Crystal  Space group  System  Functional  Remark  Result
fluorinated (-111) surface of monoclinic HfO2 with 18.3 F atoms per nm²  -  reaction Hf* + 4 F* + CF3COOH(g) → Hf vacancy + HfF3(CF3COO)(g) + HF(g) at a top Hf atom (originally bonded to 6 F; already out on the surface, 6.3 Å from its lattice site), in a rebuilt form of the surface, 1.31 nm² cell  rev-vdW-DF2//r²SCAN+rVV10  r2SCAN+rVV10 missed its lab check on which materials etch; the surface has many rebuilt forms, and lower ones may exist; the surface is metastable, as it has a lower form  overall reaction energy per atom removed 2.33 eV
IrH(PF3)4* → Ir(PF3)4* + H* on Ir(111) already carrying 5.6 × 10¹⁴ CO/cm²  -  1.61 nm² cell  r²SCAN+rVV10//rev-vdW-DF2  the same calculation in rev-vdW-DF2 missed its lab check on clean surfaces' barriers; an adsorbed state may be short-lived; the barrier may be too high, as the path starts above the reactants' lowest state  activation energy from the adsorbed reactant 0.80 eV
AlN  -  Ni_Al, charge -2, 1 unpaired electron, no free-carrier scattering, 1e20 defects/cm³, averaged over directions  PBEsol (partly with r²SCAN force constants) + T-matrix and Boltzmann transport  the same calculation in r2SCAN missed its lab check on dopants that give free carriers; leaves out scattering by the defect's spin or reorientation; sensitive to a small gap between the defect's levels  κ_lat at 300 K with the defects modeled as pure mass disorder 201 W m-1 K-1
Ge(100)-(2×1), with one OH and one H on each dimer, and every OH on the same side of the row  -  reaction O-H* + AlMe2(OiPr) → O-AlMe(OiPr)* + CH4 (first ligand exchange), 1.28 nm² cell  ωB97M-V//r²SCAN+rVV10 with a CCSD(T) cluster correction  not checked against measurements  binding energy before reaction (negative if bound) -1.96 eV; E_rxn (separated products vs. separated reactants) -2.11 eV; energy change from separated reactants to products still adsorbed on the surface -2.30 eV; energy of desorption of the gaseous product 0.18 eV
α-Al2O3  R-3c, #167  Mg_Al-Zn_Al pair, charge +1, spin 3/2, about C1 symmetry, nucleus: O with 3 Al at 1.87 to 2.06 Å and 1 Mg at 2.33 Å, with the most spin  HSE06 hybrid DFT  -  ¹⁷O HFC principal value Aii (lowest in magnitude) 20.7 MHz; principal component of A(¹⁷O) with the second-largest magnitude 20.8 MHz; oxygen-17 hyperfine interaction tensor eigenvalue farthest from zero -91.2 MHz; core-polarisation term of the isotropic ¹⁷O HFCC 31.3 MHz
OH-terminated m-ZrO2(-111) (4.5 bridging OH nm⁻²)  -  C atom (in C12H29N3Ta; bonded to 2 H, N and C; one of 4 alike) of the adsorbed product of the step O-H* + Ta(NtBu)(NEt2)3 → O-Ta(NtBu)(NEt2)2* + HNEt2, coverage 0.75 per nm²  r²SCAN on r²SCAN+rVV10 geometries  the product may have lower forms  Bader atomic charge q(C) in the electronic ground state 0.37 e; C Bader charge (core-hole state, incl. hole charge) -0.76 e; gain in QTAIM electron population of the adsorbate due to the core hole (exaggerates the charge transfer) 0.15; range of initial-state C 1s core-level shifts among like atoms (max − min) 0.32 eV
C interstitial near the nitrided SiO2/4H-SiC interface on the polar faces  -  0.6 Å into the amorphous SiO2 from interface 2, the C face, (000-1), of 4H-SiC against nitrided SiO2, bonded to 1 N + 1 O + 1 Si at charge +2, bonded to 1 N + 1 O + 2 Si at charge -2  r2SCAN meta-GGA  one site in one model; one charge is only metastable; includes a wider rearrangement of the stack; its depth differs with its charge; the same calculation in HSE06 missed its lab check  (+1/0) charge transition level above the VBM of 4H-SiC -0.94 eV
h-BN  P6_3/mmc, #194  N_B, at the measured lattice, charge +1, spin 1/2, about D3h symmetry, nucleus: B with 3 N at 1.44 to 1.46 Å, 5.0 Å from the atom with the most spin, mean of 6 alike  HSE06 hybrid DFT  in a test radical the isotropic part was over 25% off the all-electron value  a_iso(¹¹B) -0.41 MHz; A_dip(¹¹B) (A∥ = A_iso + 2A_dip) 0.18 MHz
Cu  Fm-3m, #225  Mn randomly substituted for Cu, 2.9 per 100 lattice sites, begun with parallel moments, atoms at rest, averaged over directions  LDA + Kubo-Greenwood on PBEsol geometries  over 15% unsure, as the sampled cells differ; functionals differ widely on it; from only two cells  residual electrical resistivity of the up-spin subband alone (initial moments taken as spin up) 3.3 μΩ·cm; residual resistivity ρ_↓ of the spin channel antiparallel to the initial magnetic moments 39 μΩ·cm
interstitial O near the interface of amorphous Al2O3 on bixbyite In2O3(001)  -  0.0 Å into the amorphous Al2O3 from interface 2, bonded to 1 Al + 1 In + 1 O at charge +2, bonded to 4 In at charge -2  HSE06 hybrid DFT  one site in one model; the defect moves or rebonds away from this site; its depth differs with its charge  total spin moment in charge state -2 0.00 μ_B; nearest-neighbor distance of the O atom, to In, charge state -2 2.130 Å; net atomic charge on the O atom from IAO population analysis, charge state -2 -0.83 e
amorphous In-Ga-Zn oxide (In:Ga:Zn = 4:1:1)  -  O atom (bonded to 2 In and 1 Zn at 2.06 to 2.20 Å), defect-free, quenched sample 7  LAK on r²SCAN geometries  such values missed their lab check; a learned potential made the glass  ¹⁷O quadrupole coupling constant (C_Q) -2.99 MHz
reaction W((CH3)3CN)2(N(CH3)2)2(g) + 2 Zn(C2H5)2(g) → W(s) + 2 Zn(g) + 2 CH3C(CH2)CH3(g) + 4 C2H4(g) + 4 HCN(g) + 7 H2(g)  -  -  ωB97M(2) with measured sublimation enthalpies  the same calculation in ωB97M-V missed its lab check  ΔH_rxn(298 K) 11.96 eV